compound, space group, functional, compression modulus [GPa]
C5 Si4 Sn1, P3m1, SevenNet-l3i5 (machine-learned potential), 204